N on the S site (NS) in InGeS<sub>3</sub> (P-31m, no. 162) (optimal growth conditions for forming the defect) was studied in r²SCAN+rVV10 with HSE06 band edges, where its formation energy ΔE<sub>f</sub> with the Fermi level at the center of the bandgap equals 2.84 eV.